First-principles data

With transition-state theory on optB88-vdW//r²SCAN+rVV10, we obtain for the reaction RuO4 → RuO4* (between the inhibitors) at a full inhibitor layer of ethanethiol (bound by EtSH → C2H5S* + ½ H2; 6.3 per nm²) on bare Ru(0001) (1.57 nm² cell, gas at 10 Pa) (remark: not checked against measurements; each molecule is taken to wait as the bound ion; from a constrained structure, not a true saddle; the adsorbed precursor is ionized, so this holds only at about one per cell; the inhibitors move aside, over an unknown barrier; the top may be a constrained point on the way into the layer; with estimated vibrations) a log10 of the rate constant of the reaction from the adsorbed state in s⁻¹ (250 °C) of 4.0.